First-principles data

formula; space group; system; functional; result
Fe-Pt-Rh compound FePt2Rh; No. 119; -; GGA-PBEsol; atomic volume 13.9 Å^3/atom
PdSnTeSe3; No. 4; -1% uniaxial strain along [010]; r²SCAN; "maximum first-shell Pd–neighbour separation r_max 2.801 Å; mean transverse strain ε_trans 0.302 %"
K4Li2AlGaP4; No. 23; at 2 GPa; HSE06; atomic volume 21.8 Å^3/atom
barium manganese oxide Ba2MnO3; No. 164; -; r²SCAN; net spin moment 0.83 μB/atom
sodium iron hafnium telluride NaFeHfTe4; No. 8; -; SevenNet-0 (machine-learned potential); atomic volume 28.0 Å^3/atom
Mg3Hg2Se2Te3; No. 44; -; vdW-DF-C09; atomic volume 31.1 Å^3/atom
Na2SiMoN4; No. 82; -; GGA-PBEsol; atomic volume 13.5 Å^3/atom
potassium lanthanum ruthenium oxide K2LaRuO6; No. 225; -; r²SCAN; density of electronic states g(E) within roughly 0.2 eV on either side of the Fermi level 0.483 states/eV per atom
Cd3Hg3Se5Te; P3m1; -; r²SCAN; compression modulus 49 GPa
nickel iridium selenide NiIr2Se4; No. 12; -2.4% uniaxial strain along [001]; r²SCAN; "lattice constant a 12.44 Å; lattice constant b 3.765 Å; c 6.286 Å; mass density 9.917 g/cm3; mean nearest-neighbour distance 2.475 Å; distance from iridium to the closest atom in its first coordination shell 2.465 Å"
MgGeAs2; I-42d; at 0.5 GPa; r²SCAN; compression modulus 62 GPa
AgCuBrI; No. 156; -; GW (G0W0@HSE06); computed minimum direct band gap 2.268 eV